At the r2SCAN+rVV10 level, PH3 adsorbed on the hydroxylated (0001) surface of α-Al2O3 carrying 5.1 terminal and 5.1 bridging OH per nm² (molecular adsorbate, areal density 0.73 nm⁻²) shows a shortest non-bonded adsorbate P to surface H distance of 2.24 Å and a largest Δd(P-H) on adsorption of -0.007 Å.